Relaxed structures from a DFT study of Cr on Si's site at the Si core of the basal 30° Shockley partial in SiC (P63mc)

They can include metastable forms and reference structures, such as a clean host or a free molecule. Learned potentials proposed many of the starting structures, and made any amorphous part.

The defect in the perfect supercell (C448CrSi447, charge +1, net moment 1 μB), relaxed in r2SCAN:
896
Lattice="18.6574 -20.1532 -1.5388 18.6574 20.1532 1.5388 0 0 12.3107" pbc="T T T"
Si 17.766 -17.634 0
C 17.769 -15.743 0
Si 15.991 -15.115 0
Si 21.323 -15.115 0
C 15.993 -13.228 0
C 21.323 -13.229 0
Si 14.215 -12.596 0
Si 19.546 -12.596 0
Si 24.877 -12.596 0
C 14.216 -10.702 0
C 19.546 -10.703 0
C 24.876 -10.702 0
Si 10.662 -10.078 0
Si 15.992 -10.077 0
Si 21.323 -10.078 0
Si 26.653 -10.078 0
C 10.661 -8.189 0
C 15.992 -8.19 0
C 21.323 -8.19 0
C 26.653 -8.189 0
Si 7.11 -7.559 0
Si 12.439 -7.558 0
Si 17.769 -7.558 0
Si 23.099 -7.558 0
Si 28.429 -7.559 0
C 7.107 -5.663 0
C 12.438 -5.663 0
C 17.769 -5.664 0
C 23.1 -5.664 0
C 28.43 -5.664 0
Si 5.334 -5.04 -0.003
Si 10.663 -5.04 0
Si 15.993 -5.04 0
Si 21.323 -5.04 0
Si 26.652 -5.04 0
Si 31.98 -5.041 0
C 5.334 -3.15 -0.001
C 10.662 -3.151 0
C 15.992 -3.151 0
C 21.323 -3.151 0
C 26.653 -3.151 0
C 31.981 -3.151 0
Si 3.568 -2.51 -0.024
Si 8.888 -2.519 0
Si 14.216 -2.52 0
Si 19.546 -2.52 0
Si 24.875 -2.52 0
Si 30.202 -2.519 0
C 3.56 -0.623 -0.005
C 8.886 -0.625 0
C 14.216 -0.625 0
C 19.546 -0.625 0
C 24.876 -0.625 0
C 30.206 -0.625 0
C 35.534 -0.62 -0.001
Si 10.665 -0.001 0
Si 15.993 -0.002 0
Si 21.323 -0.002 0
Si 26.652 -0.001 0
Si 31.979 0.001 0
C 18.658 -18.27 1.539
Si 20.435 -17.634 1.542
C 15.103 -15.739 1.539
C 20.434 -15.743 1.539
Si 18.657 -15.115 1.539
C 13.327 -13.227 1.539
C 18.658 -13.229 1.539
C 23.988 -13.228 1.539
Si 16.88 -12.596 1.539
Si 22.212 -12.596 1.539
C 11.55 -10.701 1.539
C 16.881 -10.702 1.539
C 22.211 -10.702 1.539
Si 13.327 -10.078 1.539
Si 18.658 -10.077 1.539
Si 23.988 -10.077 1.539
C 7.996 -8.189 1.539
C 13.327 -8.189 1.539
C 18.658 -8.19 1.539
C 23.988 -8.189 1.539
C 29.318 -8.189 1.539
Si 9.775 -7.558 1.539
Si 15.104 -7.558 1.539
Si 20.434 -7.558 1.539
Si 25.764 -7.558 1.539
C 9.773 -5.663 1.539
C 15.104 -5.664 1.539
C 20.434 -5.664 1.539
C 25.765 -5.664 1.539
C 31.095 -5.663 1.539
Si 7.998 -5.04 1.539
Si 13.328 -5.04 1.539
Si 18.658 -5.04 1.539
Si 23.987 -5.04 1.539
Si 29.316 -5.04 1.539
C 7.996 -3.15 1.539
C 13.327 -3.151 1.539
C 18.658 -3.151 1.539
C 23.988 -3.151 1.539
C 29.318 -3.151 1.539
Si 6.225 -2.517 1.539
Si 11.552 -2.52 1.539
Si 16.881 -2.52 1.539
Si 22.211 -2.52 1.539
Si 27.539 -2.52 1.539
Si 32.859 -2.517 1.539
C 0.892 -0.62 1.539
C 6.221 -0.624 1.539
C 11.55 -0.625 1.539
C 16.881 -0.625 1.539
C 22.211 -0.625 1.539
C 27.541 -0.625 1.539
C 32.872 -0.624 1.539
Si 2.699 0.001 1.539
Si 8.002 0.001 1.539
Si 13.329 -0.001 1.539
Si 18.658 -0.002 1.539
Si 23.987 -0.001 1.539
Si 29.316 0 1.539
Si 34.642 0.008 1.539
C 2.664 1.882 1.539
C 7.997 1.888 1.539
C 13.327 1.887 1.539
C 18.658 1.887 1.539
C 23.988 1.888 1.539
C 29.318 1.888 1.539
C 34.648 1.889 1.539
Si 4.449 2.52 1.539
Si 9.776 2.52 1.539
Si 15.105 2.518 1.539
Si 20.434 2.518 1.539
Si 25.764 2.519 1.539
Si 31.093 2.52 1.539
C 4.441 4.411 1.539
C 9.773 4.413 1.539
C 15.104 4.413 1.539
C 20.434 4.413 1.539
C 25.765 4.413 1.539
C 31.096 4.414 1.539
Si 7.998 5.038 1.539
Si 13.327 5.037 1.539
Si 18.657 5.035 1.539
Si 23.988 5.036 1.539
Si 29.318 5.038 1.539
C 7.996 6.926 1.539
C 13.326 6.926 1.539
C 18.657 6.925 1.539
C 23.988 6.926 1.539
C 29.319 6.926 1.539
Si 11.55 7.556 1.539
Si 16.88 7.554 1.539
Si 22.212 7.554 1.539
Si 27.542 7.557 1.539
C 11.55 9.451 1.539
C 16.88 9.451 1.539
C 22.212 9.451 1.539
C 27.542 9.452 1.539
Si 13.326 10.074 1.539
Si 18.657 10.069 1.538
Si 23.989 10.073 1.539
C 13.326 11.964 1.539
C 18.658 11.962 1.538
C 23.988 11.966 1.539
Si 15.101 12.592 1.539
Si 20.436 12.583 1.537
C 15.103 14.49 1.539
C 20.437 14.485 1.537
Si 18.659 15.082 1.541
C 18.637 16.988 1.535
Si 16.853 17.648 1.541
Si 17.766 -17.632 3.081
C 17.769 -15.741 3.077
Si 15.991 -15.114 3.078
Si 21.324 -15.115 3.078
C 15.992 -13.228 3.078
C 21.323 -13.228 3.077
Si 14.215 -12.595 3.078
Si 19.546 -12.596 3.078
Si 24.877 -12.596 3.078
C 14.216 -10.702 3.078
C 19.546 -10.702 3.078
C 24.876 -10.702 3.078
Si 10.662 -10.078 3.078
Si 15.992 -10.077 3.078
Si 21.323 -10.077 3.078
Si 26.653 -10.078 3.078
C 10.662 -8.189 3.078
C 15.992 -8.189 3.078
C 21.323 -8.19 3.078
C 26.653 -8.189 3.078
Si 7.11 -7.559 3.078
Si 12.439 -7.558 3.078
Si 17.769 -7.558 3.078
Si 23.099 -7.558 3.078
Si 28.429 -7.559 3.078
C 7.107 -5.663 3.077
C 12.438 -5.663 3.078
C 17.769 -5.664 3.078
C 23.1 -5.664 3.078
C 28.43 -5.664 3.078
Si 5.334 -5.041 3.081
Si 10.663 -5.04 3.078
Si 15.993 -5.04 3.078
Si 21.323 -5.04 3.078
Si 26.652 -5.04 3.078
Si 31.98 -5.041 3.078
C 5.334 -3.15 3.079
C 10.662 -3.151 3.078
C 15.992 -3.151 3.078
C 21.323 -3.151 3.078
C 26.653 -3.151 3.078
C 31.981 -3.151 3.078
Si 3.568 -2.51 3.102
Si 8.888 -2.519 3.078
Si 14.216 -2.52 3.078
Si 19.546 -2.52 3.078
Si 24.875 -2.52 3.078
Si 30.202 -2.519 3.078
C 3.56 -0.623 3.083
C 8.886 -0.625 3.078
C 14.216 -0.625 3.078
C 19.546 -0.625 3.078
C 24.876 -0.625 3.078
C 30.206 -0.625 3.078
C 35.535 -0.62 3.079
Si 5.343 0.003 3.08
Si 10.665 -0.001 3.078
Si 15.993 -0.002 3.078
Si 21.323 -0.002 3.078
Si 26.652 -0.001 3.078
Si 31.979 0.001 3.078
Si 37.307 0 3.103
C 5.332 1.888 3.078
C 10.662 1.888 3.078
C 15.992 1.887 3.078
C 21.323 1.887 3.078
C 26.653 1.888 3.078
C 31.983 1.888 3.078
Si 7.112 2.521 3.078
Si 12.44 2.519 3.078
Si 17.769 2.518 3.078
Si 23.099 2.518 3.078
Si 28.429 2.519 3.078
Si 33.757 2.522 3.079
C 7.108 4.413 3.078
C 12.438 4.413 3.078
C 17.769 4.413 3.078
C 23.1 4.413 3.078
C 28.43 4.414 3.078
Si 5.332 5.038 3.078
Si 10.662 5.037 3.078
Si 15.992 5.036 3.078
Si 21.323 5.035 3.078
Si 26.653 5.037 3.078
Si 31.983 5.039 3.078
C 10.661 6.926 3.078
C 15.992 6.925 3.078
C 21.323 6.926 3.078
C 26.654 6.926 3.078
Si 8.885 7.557 3.078
Si 14.215 7.555 3.078
Si 19.546 7.553 3.078
Si 24.877 7.556 3.078
Si 30.207 7.557 3.078
C 8.884 9.451 3.078
C 14.215 9.451 3.078
C 19.546 9.45 3.078
C 24.877 9.452 3.078
Si 10.661 10.075 3.078
Si 15.99 10.071 3.078
Si 21.323 10.069 3.078
Si 26.655 10.075 3.078
C 15.991 11.962 3.078
C 21.323 11.962 3.078
Si 12.436 12.594 3.078
Si 17.765 12.582 3.078
Si 23.1 12.59 3.078
C 17.766 14.482 3.078
C 23.098 14.496 3.078
Si 15.985 15.11 3.078
Si 21.317 15.09 3.078
C 15.985 17.003 3.078
C 21.349 17.014 3.077
Cr 19.548 17.632 3.077
Si 18.653 -20.15 4.623
C 18.658 -18.266 4.617
Si 20.435 -17.631 4.618
C 15.103 -15.739 4.617
C 20.434 -15.74 4.617
Si 18.658 -15.114 4.617
C 13.327 -13.227 4.617
C 18.657 -13.228 4.616
C 23.988 -13.228 4.616
Si 16.88 -12.595 4.617
Si 22.212 -12.595 4.616
C 11.55 -10.701 4.617
C 16.881 -10.702 4.617
C 22.211 -10.702 4.616
Si 13.327 -10.078 4.617
Si 18.657 -10.077 4.617
Si 23.988 -10.078 4.617
C 7.996 -8.189 4.616
C 13.327 -8.189 4.617
C 18.658 -8.19 4.617
C 23.988 -8.19 4.617
C 29.319 -8.189 4.617
Si 9.774 -7.559 4.617
Si 15.104 -7.558 4.617
Si 20.434 -7.558 4.617
Si 25.764 -7.558 4.617
C 9.773 -5.663 4.616
C 15.104 -5.664 4.617
C 20.434 -5.664 4.617
C 25.765 -5.664 4.617
C 31.096 -5.663 4.617
Si 7.999 -5.04 4.617
Si 13.328 -5.04 4.617
Si 18.658 -5.04 4.617
Si 23.987 -5.04 4.617
Si 29.316 -5.04 4.617
C 7.997 -3.151 4.617
C 13.327 -3.151 4.617
C 18.658 -3.151 4.616
C 23.988 -3.151 4.617
C 29.318 -3.151 4.617
Si 6.226 -2.518 4.621
Si 11.552 -2.52 4.617
Si 16.881 -2.52 4.617
Si 22.211 -2.52 4.617
Si 27.539 -2.52 4.617
Si 32.864 -2.518 4.617
C 0.891 -0.625 4.623
C 6.222 -0.625 4.618
C 11.55 -0.625 4.617
C 16.881 -0.625 4.617
C 22.211 -0.625 4.617
C 27.541 -0.625 4.617
C 32.871 -0.624 4.617
Si 2.67 0.007 4.622
Si 8.002 0 4.617
Si 13.329 -0.001 4.617
Si 18.658 -0.002 4.617
Si 23.987 -0.001 4.617
Si 29.316 0 4.617
Si 34.642 0.005 4.622
C 2.666 1.888 4.618
C 7.997 1.888 4.617
C 13.327 1.887 4.617
C 18.658 1.887 4.617
C 23.988 1.888 4.617
C 29.318 1.888 4.617
C 34.648 1.889 4.617
Si 4.446 2.522 4.618
Si 9.776 2.52 4.617
Si 15.105 2.518 4.617
Si 20.434 2.518 4.617
Si 25.764 2.519 4.617
Si 31.093 2.52 4.617
C 4.442 4.413 4.617
C 9.773 4.413 4.617
C 15.104 4.413 4.617
C 20.434 4.413 4.617
C 25.765 4.413 4.617
C 31.096 4.414 4.617
Si 7.997 5.038 4.617
Si 13.327 5.036 4.617
Si 18.657 5.035 4.617
Si 23.988 5.036 4.617
Si 29.318 5.038 4.617
C 7.996 6.926 4.617
C 13.326 6.926 4.617
C 18.657 6.925 4.617
C 23.988 6.926 4.616
C 29.319 6.926 4.617
Si 11.55 7.556 4.617
Si 16.88 7.554 4.617
Si 22.212 7.554 4.617
Si 27.542 7.557 4.617
C 11.55 9.452 4.617
C 16.88 9.451 4.617
C 22.212 9.451 4.617
C 27.542 9.452 4.617
Si 13.325 10.074 4.617
Si 18.657 10.069 4.617
Si 23.989 10.073 4.616
C 13.326 11.964 4.617
C 18.658 11.962 4.617
C 23.988 11.966 4.616
Si 15.101 12.592 4.617
Si 20.436 12.583 4.619
C 15.103 14.49 4.616
C 20.437 14.485 4.618
Si 18.659 15.082 4.614
C 18.637 16.988 4.62
Si 16.853 17.648 4.614
Si 17.766 -17.631 6.155
C 17.769 -15.74 6.155
Si 15.991 -15.114 6.155
Si 21.324 -15.114 6.155
C 15.992 -13.227 6.155
C 21.323 -13.228 6.155
Si 14.215 -12.595 6.155
Si 19.546 -12.595 6.155
Si 24.877 -12.595 6.155
C 14.215 -10.702 6.155
C 19.546 -10.702 6.155
C 24.876 -10.702 6.155
Si 10.662 -10.078 6.155
Si 15.992 -10.077 6.155
Si 21.323 -10.077 6.155
Si 26.653 -10.078 6.155
C 10.662 -8.189 6.155
C 15.992 -8.189 6.155
C 21.323 -8.19 6.155
C 26.653 -8.189 6.155
Si 7.11 -7.559 6.155
Si 12.439 -7.558 6.155
Si 17.769 -7.558 6.155
Si 23.099 -7.558 6.155
Si 28.429 -7.559 6.155
C 7.108 -5.663 6.155
C 12.438 -5.663 6.155
C 17.769 -5.664 6.155
C 23.1 -5.664 6.155
C 28.43 -5.664 6.156
Si 5.334 -5.041 6.157
Si 10.663 -5.04 6.155
Si 15.993 -5.04 6.155
Si 21.323 -5.04 6.155
Si 26.652 -5.04 6.156
Si 31.982 -5.041 6.155
C 5.332 -3.151 6.156
C 10.662 -3.151 6.155
C 15.992 -3.151 6.155
C 21.323 -3.151 6.155
C 26.653 -3.151 6.156
C 31.984 -3.151 6.156
Si 3.56 -2.519 6.162
Si 8.888 -2.519 6.156
Si 14.216 -2.52 6.155
Si 19.546 -2.52 6.155
Si 24.875 -2.52 6.155
Si 30.204 -2.519 6.156
C 3.555 -0.625 6.156
C 8.886 -0.625 6.156
C 14.216 -0.625 6.155
C 19.546 -0.625 6.155
C 24.876 -0.625 6.155
C 30.206 -0.625 6.155
C 35.537 -0.624 6.155
Si 5.335 0.002 6.157
Si 10.665 -0.001 6.156
Si 15.993 -0.002 6.155
Si 21.323 -0.002 6.155
Si 26.652 -0.001 6.155
Si 31.98 0.001 6.156
C 5.332 1.888 6.156
C 10.662 1.888 6.155
C 15.992 1.887 6.155
C 21.323 1.887 6.155
C 26.653 1.888 6.155
C 31.983 1.888 6.156
Si 7.111 2.52 6.156
Si 12.44 2.519 6.155
Si 17.769 2.518 6.155
Si 23.099 2.518 6.155
Si 28.429 2.519 6.155
Si 33.757 2.522 6.157
C 7.108 4.413 6.155
C 12.438 4.413 6.155
C 17.769 4.413 6.155
C 23.1 4.413 6.155
C 28.43 4.414 6.155
Si 5.332 5.039 6.156
Si 10.662 5.037 6.156
Si 15.992 5.036 6.155
Si 21.323 5.035 6.155
Si 26.653 5.037 6.155
Si 31.983 5.039 6.156
C 10.661 6.926 6.155
C 15.992 6.926 6.155
C 21.323 6.926 6.155
C 26.654 6.926 6.155
Si 8.885 7.557 6.155
Si 14.215 7.555 6.155
Si 19.546 7.554 6.156
Si 24.877 7.556 6.155
Si 30.207 7.557 6.155
C 8.884 9.451 6.155
C 14.215 9.451 6.155
C 19.546 9.451 6.156
C 24.877 9.452 6.155
Si 10.661 10.075 6.155
Si 15.991 10.072 6.156
Si 21.324 10.07 6.156
Si 26.655 10.075 6.155
C 15.991 11.964 6.155
C 21.324 11.963 6.156
Si 12.437 12.594 6.156
Si 17.767 12.586 6.156
Si 23.102 12.592 6.156
C 17.768 14.488 6.156
C 23.1 14.49 6.156
Si 15.988 15.111 6.155
Si 21.327 15.108 6.16
C 15.99 17.002 6.156
C 21.324 17.001 6.16
Si 19.561 17.642 6.168
Si 18.653 -20.15 7.688
C 18.658 -18.266 7.694
Si 20.435 -17.631 7.693
C 15.103 -15.739 7.694
C 20.434 -15.74 7.694
Si 18.658 -15.114 7.694
C 13.327 -13.227 7.694
C 18.657 -13.228 7.694
C 23.988 -13.228 7.694
Si 16.88 -12.595 7.694
Si 22.212 -12.595 7.694
C 11.55 -10.701 7.694
C 16.881 -10.702 7.694
C 22.211 -10.702 7.694
Si 13.327 -10.078 7.694
Si 18.657 -10.077 7.694
Si 23.988 -10.077 7.694
C 7.996 -8.189 7.694
C 13.327 -8.189 7.694
C 18.658 -8.19 7.694
C 23.988 -8.19 7.694
C 29.319 -8.189 7.694
Si 9.775 -7.559 7.694
Si 15.104 -7.558 7.694
Si 20.434 -7.558 7.694
Si 25.764 -7.558 7.694
C 9.773 -5.663 7.694
C 15.104 -5.664 7.694
C 20.434 -5.664 7.694
C 25.765 -5.664 7.694
C 31.096 -5.663 7.694
Si 7.999 -5.04 7.694
Si 13.328 -5.04 7.694
Si 18.658 -5.04 7.694
Si 23.987 -5.04 7.694
Si 29.317 -5.04 7.694
C 7.997 -3.151 7.694
C 13.327 -3.151 7.694
C 18.658 -3.151 7.694
C 23.988 -3.151 7.694
C 29.318 -3.151 7.694
Si 6.225 -2.519 7.694
Si 11.552 -2.52 7.694
Si 16.881 -2.52 7.694
Si 22.211 -2.52 7.694
Si 27.54 -2.52 7.694
Si 32.869 -2.519 7.694
C 0.89 -0.626 7.694
C 6.221 -0.625 7.694
C 11.551 -0.625 7.694
C 16.881 -0.625 7.694
C 22.211 -0.625 7.694
C 27.541 -0.625 7.694
C 32.872 -0.625 7.694
Si 2.667 0.003 7.694
Si 8 0 7.694
Si 13.329 -0.001 7.694
Si 18.658 -0.002 7.694
Si 23.987 -0.001 7.694
Si 29.316 0 7.694
Si 34.645 0.002 7.694
C 2.666 1.888 7.694
C 7.997 1.888 7.694
C 13.327 1.887 7.694
C 18.658 1.887 7.694
C 23.988 1.888 7.694
C 29.318 1.888 7.694
C 34.649 1.888 7.694
Si 4.444 2.521 7.694
Si 9.775 2.519 7.694
Si 15.105 2.518 7.694
Si 20.434 2.518 7.694
Si 25.764 2.519 7.694
Si 31.093 2.52 7.694
C 4.442 4.413 7.694
C 9.773 4.413 7.694
C 15.104 4.413 7.694
C 20.434 4.413 7.694
C 25.765 4.413 7.694
C 31.095 4.414 7.694
Si 7.997 5.038 7.694
Si 13.327 5.037 7.694
Si 18.657 5.035 7.694
Si 23.988 5.036 7.694
Si 29.318 5.038 7.694
C 7.996 6.926 7.694
C 13.327 6.926 7.694
C 18.657 6.925 7.694
C 23.988 6.926 7.694
C 29.319 6.926 7.694
Si 11.55 7.557 7.694
Si 16.88 7.555 7.694
Si 22.212 7.555 7.694
Si 27.542 7.557 7.694
C 11.55 9.452 7.694
C 16.881 9.451 7.694
C 22.212 9.451 7.694
C 27.542 9.452 7.694
Si 13.326 10.074 7.694
Si 18.657 10.071 7.694
Si 23.989 10.073 7.694
C 13.327 11.964 7.694
C 18.658 11.963 7.695
C 23.988 11.964 7.694
Si 15.102 12.593 7.695
Si 20.435 12.59 7.695
C 15.104 14.49 7.694
C 20.434 14.489 7.694
Si 18.658 15.108 7.695
C 18.656 17 7.69
Si 16.876 17.636 7.694
Si 17.766 -17.632 9.23
C 17.769 -15.741 9.234
Si 15.991 -15.114 9.233
Si 21.324 -15.115 9.233
C 15.992 -13.228 9.233
C 21.323 -13.228 9.233
Si 14.215 -12.595 9.233
Si 19.546 -12.596 9.233
Si 24.877 -12.596 9.233
C 14.216 -10.702 9.233
C 19.546 -10.702 9.233
C 24.876 -10.702 9.233
Si 10.662 -10.078 9.233
Si 15.992 -10.077 9.233
Si 21.323 -10.077 9.233
Si 26.653 -10.078 9.233
C 10.662 -8.189 9.233
C 15.992 -8.189 9.233
C 21.323 -8.19 9.233
C 26.653 -8.189 9.233
Si 7.11 -7.559 9.233
Si 12.439 -7.558 9.233
Si 17.769 -7.558 9.233
Si 23.099 -7.558 9.233
Si 28.429 -7.559 9.233
C 7.108 -5.663 9.233
C 12.438 -5.663 9.233
C 17.769 -5.664 9.233
C 23.1 -5.664 9.233
C 28.43 -5.664 9.233
Si 5.334 -5.041 9.232
Si 10.663 -5.04 9.233
Si 15.993 -5.04 9.233
Si 21.323 -5.04 9.233
Si 26.652 -5.04 9.233
Si 31.982 -5.041 9.233
C 5.332 -3.151 9.232
C 10.662 -3.151 9.233
C 15.992 -3.151 9.233
C 21.323 -3.151 9.233
C 26.653 -3.151 9.233
C 31.984 -3.151 9.233
Si 3.56 -2.519 9.227
Si 8.888 -2.519 9.232
Si 14.216 -2.52 9.233
Si 19.546 -2.52 9.233
Si 24.875 -2.52 9.233
Si 30.204 -2.519 9.233
C 3.555 -0.625 9.232
C 8.886 -0.625 9.233
C 14.216 -0.625 9.233
C 19.546 -0.625 9.233
C 24.876 -0.625 9.233
C 30.206 -0.625 9.233
C 35.537 -0.624 9.233
Si 5.335 0.002 9.232
Si 10.665 -0.001 9.233
Si 15.993 -0.002 9.233
Si 21.323 -0.002 9.233
Si 26.652 -0.001 9.233
Si 31.98 0.001 9.232
C 5.332 1.888 9.233
C 10.662 1.888 9.233
C 15.992 1.887 9.233
C 21.323 1.887 9.233
C 26.653 1.888 9.233
C 31.983 1.888 9.233
Si 7.111 2.52 9.233
Si 12.44 2.519 9.233
Si 17.769 2.518 9.233
Si 23.099 2.518 9.233
Si 28.429 2.519 9.233
Si 33.757 2.522 9.232
C 7.108 4.413 9.233
C 12.438 4.413 9.233
C 17.769 4.413 9.233
C 23.1 4.413 9.233
C 28.43 4.414 9.233
Si 5.332 5.039 9.233
Si 10.662 5.037 9.233
Si 15.992 5.036 9.233
Si 21.323 5.035 9.233
Si 26.653 5.037 9.233
Si 31.983 5.039 9.233
C 10.661 6.926 9.233
C 15.992 6.926 9.233
C 21.323 6.926 9.233
C 26.654 6.926 9.233
Si 8.885 7.557 9.233
Si 14.215 7.556 9.233
Si 19.546 7.554 9.233
Si 24.877 7.556 9.233
Si 30.207 7.557 9.233
C 8.884 9.451 9.233
C 14.215 9.452 9.233
C 19.546 9.451 9.233
C 24.877 9.452 9.233
Si 10.661 10.075 9.233
Si 15.991 10.073 9.233
Si 21.323 10.072 9.233
Si 26.655 10.075 9.233
C 15.992 11.964 9.233
C 21.323 11.964 9.233
Si 12.437 12.594 9.233
Si 17.768 12.592 9.233
Si 23.101 12.593 9.233
C 17.769 14.49 9.233
C 23.1 14.49 9.233
Si 15.99 15.112 9.233
Si 21.325 15.11 9.233
C 15.993 17.002 9.233
C 21.323 17.001 9.233
Si 19.551 17.636 9.233
C 18.658 -18.27 10.772
Si 20.435 -17.634 10.769
C 15.103 -15.739 10.772
C 20.434 -15.743 10.772
Si 18.657 -15.115 10.772
C 13.327 -13.227 10.772
C 18.658 -13.229 10.772
C 23.988 -13.228 10.772
Si 16.88 -12.596 10.772
Si 22.212 -12.596 10.772
C 11.55 -10.701 10.772
C 16.881 -10.702 10.772
C 22.211 -10.702 10.772
Si 13.327 -10.078 10.772
Si 18.658 -10.077 10.772
Si 23.988 -10.077 10.772
C 7.996 -8.189 10.772
C 13.327 -8.189 10.772
C 18.658 -8.19 10.772
C 23.988 -8.19 10.772
C 29.319 -8.189 10.772
Si 9.774 -7.559 10.772
Si 15.104 -7.558 10.772
Si 20.434 -7.558 10.772
Si 25.764 -7.558 10.772
C 9.773 -5.663 10.772
C 15.104 -5.664 10.772
C 20.434 -5.664 10.772
C 25.765 -5.664 10.772
C 31.095 -5.663 10.772
Si 7.999 -5.04 10.771
Si 13.328 -5.04 10.772
Si 18.658 -5.04 10.772
Si 23.987 -5.04 10.772
Si 29.316 -5.04 10.772
C 7.997 -3.151 10.772
C 13.327 -3.151 10.772
C 18.658 -3.151 10.772
C 23.988 -3.151 10.772
C 29.318 -3.151 10.772
Si 6.226 -2.518 10.767
Si 11.552 -2.52 10.772
Si 16.881 -2.52 10.772
Si 22.211 -2.52 10.772
Si 27.539 -2.52 10.772
Si 32.864 -2.518 10.771
C 0.89 -0.625 10.766
C 6.222 -0.625 10.77
C 11.55 -0.625 10.772
C 16.881 -0.625 10.772
C 22.211 -0.625 10.772
C 27.541 -0.625 10.772
C 32.871 -0.624 10.772
Si 2.67 0.006 10.766
Si 8.002 0 10.771
Si 13.329 -0.001 10.772
Si 18.658 -0.002 10.772
Si 23.987 -0.001 10.772
Si 29.316 0 10.772
Si 34.642 0.005 10.767
C 2.666 1.888 10.771
C 7.997 1.888 10.772
C 13.327 1.887 10.772
C 18.658 1.887 10.772
C 23.988 1.888 10.772
C 29.318 1.888 10.772
C 34.648 1.889 10.771
Si 4.445 2.522 10.77
Si 9.776 2.52 10.772
Si 15.105 2.518 10.772
Si 20.434 2.518 10.772
Si 25.764 2.519 10.772
Si 31.093 2.52 10.772
C 4.442 4.413 10.772
C 9.773 4.413 10.772
C 15.104 4.413 10.772
C 20.434 4.413 10.772
C 25.765 4.413 10.772
C 31.096 4.414 10.772
Si 7.997 5.038 10.772
Si 13.327 5.037 10.772
Si 18.658 5.035 10.772
Si 23.988 5.036 10.772
Si 29.318 5.038 10.772
C 7.996 6.926 10.772
C 13.327 6.926 10.772
C 18.657 6.925 10.772
C 23.988 6.926 10.772
C 29.319 6.926 10.772
Si 11.55 7.557 10.772
Si 16.88 7.555 10.772
Si 22.212 7.555 10.772
Si 27.542 7.557 10.772
C 11.55 9.452 10.772
C 16.88 9.451 10.772
C 22.212 9.451 10.771
C 27.542 9.452 10.772
Si 13.326 10.074 10.772
Si 18.657 10.071 10.771
Si 23.989 10.073 10.772
C 13.327 11.964 10.772
C 18.658 11.963 10.771
C 23.988 11.964 10.772
Si 15.102 12.593 10.771
Si 20.435 12.591 10.771
C 15.104 14.49 10.772
C 20.434 14.489 10.772
Si 18.658 15.108 10.771
C 18.656 17 10.775
Si 16.876 17.636 10.771
Si 5.343 0.003 12.308
Si 37.306 0 12.286
C 5.332 1.888 12.31
C 10.662 1.888 12.311
C 15.992 1.887 12.311
C 21.323 1.887 12.311
C 26.653 1.888 12.311
C 31.983 1.888 12.311
Si 7.112 2.521 12.31
Si 12.44 2.519 12.311
Si 17.769 2.518 12.311
Si 23.099 2.518 12.311
Si 28.429 2.519 12.311
Si 33.757 2.522 12.31
C 7.108 4.413 12.311
C 12.438 4.413 12.311
C 17.769 4.413 12.311
C 23.1 4.413 12.311
C 28.43 4.414 12.311
Si 5.332 5.038 12.31
Si 10.662 5.037 12.311
Si 15.992 5.036 12.311
Si 21.323 5.035 12.311
Si 26.653 5.037 12.311
Si 31.983 5.039 12.311
C 10.661 6.926 12.311
C 15.992 6.926 12.311
C 21.323 6.926 12.31
C 26.654 6.926 12.311
Si 8.885 7.557 12.311
Si 14.215 7.555 12.311
Si 19.546 7.554 12.31
Si 24.877 7.556 12.311
Si 30.207 7.557 12.311
C 8.884 9.451 12.311
C 14.215 9.451 12.311
C 19.546 9.451 12.31
C 24.877 9.452 12.311
Si 10.661 10.075 12.311
Si 15.991 10.072 12.31
Si 21.324 10.071 12.31
Si 26.655 10.075 12.311
C 15.991 11.964 12.311
C 21.324 11.963 12.31
Si 12.437 12.594 12.31
Si 17.767 12.586 12.31
Si 23.101 12.592 12.309
C 17.768 14.488 12.31
C 23.1 14.49 12.31
Si 15.988 15.111 12.311
Si 21.327 15.108 12.306
C 15.99 17.002 12.31
C 21.324 17.001 12.306
Si 19.56 17.642 12.298
